Simulation summary

Mg2SiS4 (P-3m1) by r²SCAN → elastic stiffness coefficient c13 31.64 GPa, elastic stiffness coefficient c33 155.5 GPa, elastic stiffness coefficient c44 31.38 GPa, Poisson's ratio (Voigt–Reuss–Hill average) 0.280, longitudinal acoustic velocity (polycrystalline average) 6.350 km s⁻¹, shear sound speed (polycrystalline) 3.509 km s⁻¹
ordered Fe2CoSn0.25Ge0.75 (P-43m, no. 215) by r²SCAN-L → magnetization M 1.33 μB/atom